Calculated properties

When WNbY5O12 (C2) is calculated with G0W0 from r2SCAN (with r2SCAN's spin-orbit coupling added), the computed least direct gap by G0W0 with spin-orbit coupling is 3.00 eV and the computed excess of the least direct gap over the band gap by G0W0 with spin-orbit coupling is 0.13 eV. When ReTa3In4CuBi7O28 (P1) is calculated with DFT-HSE06, the magnetic moment is 0.0 μB per atom. We ran DFT-r2SCAN on Zn3Zr (P63/mmc) and found that its volume is 16 Å³ per atom. When TiPdO3 (R-3) is calculated with r2SCAN+U, the density is 5.92 g/cm³ and the energy above competing phases is 215 meV/atom. We ran DFT-r2SCAN on AlFeAc2O6 (Fm-3m) and found that its bulk modulus is 193 GPa. We ran DFT-r2SCAN on Ni3IrSe8 (R-3) and found that its density is 7.65 g/cm³, its energy above competing phases is 26 meV/atom, its cohesive energy is 3.76 eV/atom and its states at Fermi level is 0.35 per eV per atom. We ran the study of doping limits (r2SCAN+rVV10, against HSE06's band edges) on MgKAs (P4/nmm) and found that its p-type doping limit above the valence-band top is -0.55 eV, its n-type doping limit below the conduction-band bottom is -0.45 eV and its higher doping limit is -0.45 eV. When ZnCu15B16PSe31 (P1) is calculated with r2SCANh, the volume is 17 Å³ per atom. When the (110) face of RhY4Se3 (Cmcm) is calculated with DFT-r2SCAN, the work function is 3.9 eV. We ran HSEsol on TlMg13Te7Se7 (R3) and found that its formation energy is -1.1 eV per atom. When the (011) face of AlZnCa2 (Pmc21) is calculated with RPBE, the adsorption energy of N by RPBE is -1.49 eV. When the (110) surface of Ir6BeZnGa4 (P4mm) is calculated with DFT-PBEsol, the surface energy is 1.9 J/m².